Computed values

r2SCAN meta-GGA predicts that Mg2Au5Ga (I4/mmm) has a heat of formation of -0.36 eV/atom.
r2SCAN meta-GGA predicts that In10GaSn4 (I4/m) has a heat of formation of 0.05 eV/atom.
r2SCAN meta-GGA predicts that Ca6In2ON (Fm-3m) has a heat of formation of -1.19 eV/atom.
r2SCAN meta-GGA gives Ag2Au3 (P4/m) a heat of formation of -0.07 eV/atom.
r2SCAN+U predicts that BaYZn3CoO7 (Cmc21) has a heat of formation of -2.26 eV/atom.
r2SCAN meta-GGA gives MgTi2Ir2 (P4/mbm) a heat of formation of -0.74 eV/atom.
r2SCAN meta-GGA predicts that TiCoGe (P-62m) has a heat of formation of -0.51 eV/atom.
Experimentally, PbSO4 (Pnma) has a formation enthalpy of -219.5 kcal/mol (single crystal, 298 K). r2SCAN meta-GGA gives lead sulfate (PbSO4) (Pnma) a heat of formation of -1.55 eV/atom.